compound	symmetry	system	experimental value	method	result
trigonal ordered Cd$_{0.75}$Zn$_{0.25}$Se	P3m1, #156	-1.5% biaxial strain in the (0001) plane	-	HSE06@PBE	calculated direct band gap 1.467 eV
NaBrF	I4/mmm	at 3 GPa	-	DFT-LDA	hole eff. mass (directional harmonic avg.) 0.893 m_0
fcc nickel	-	-	shear modulus 76 GPa (typical value), Young's modulus 207 GPa, C11 247 GPa (fcc, 300 K), C12 147.3 GPa (cubic, single crystal, 298 K), C44 122 GPa (fcc, single crystal), Poisson's ratio 0.31 (293 K)	PET-OMat-S (machine-learned potential)	Hill-averaged shear modulus G$_{H}$ 93.13 GPa; polycrystalline Young's modulus (Hill) 242.9 GPa; C$_{11}$ 283.6 GPa; C$_{12}$ 168.3 GPa; C$_{44}$ 128.4 GPa; ν$_{VRH}$ 0.304
tetragonal Cu$_{3}$Ag$_{3}$Sn$_{2}$	P4mm, #99	at 2.5 GPa	-	RPBE	DOS within ~0.2 eV of E$_{F}$ 0.295 states/eV per atom
SrSiCS	-	two-dimensional structure	-	GGA-PBEsol	⟨d$_{NN}$⟩ 2.061 Å; thickness d from the bottommost to the topmost atom 4.021 Å; lattice parameter a 3.673 Å; average distance from the Sr site to its 3 nearest neighbors 2.411 Å
rhombohedral La$_{2}$ScAlO$_{6}$	R$\bar{3}$, #148	-	-	SevenNet-l3i5 (machine-learned potential)	Hill-averaged shear modulus G$_{H}$ 74.67 GPa; polycrystalline Young's modulus (Hill) 194.9 GPa; C$_{11}$ 286.6 GPa; C$_{12}$ 133.8 GPa; C$_{13}$ 96.19 GPa; C$_{33}$ 277.6 GPa
AgNbO3	Fd-3m	-	-	r²SCAN	electron effective mass m* 0.46 m_0
hexagonal Al$_{4}$AsPS$_{3}$	P$\bar{6}$m2, #187	-	-	GGA-PBE	lattice parameter a 7.569 Å; unit-cell edge length c 3.572 Å; crystallographic density D$_{x}$ 2.904 g/cm^3; ⟨d$_{NN}$⟩ 2.430 Å